| compound | space group | functional | cobalt 3d density of states at the Fermi energy per eV per cobalt atom | nickel 3d density of states at the Fermi energy per eV per nickel atom | aluminum 3p density of states at the Fermi energy per eV per aluminum atom |
|---|---|---|---|---|---|
| Al4CoNi15 | #123 | DFT (r2SCAN) | 1.04 | 0.57 | 0.14 |